Calculations on a surface Y atom (bonded to 5 O, and to O of the adsorbate; 0.8 Å below the adsorbate-free surface's top heavy atom; one of 2 alike) beside reacted MeOH (split into CH3O (on Y) and H (on O)) on C-type (bixbyite) Y₂O₃(111) without adsorbates (surface concentration Γ = 0.52 nm⁻²) with r²SCAN+rVV10 (remark: other products may be lower) yield a shortest Y-O bond distance of 2.17 Å, a d_max(Y–O) of 2.45 Å and an Y–O bond length to the adsorbate of 2.39 Å.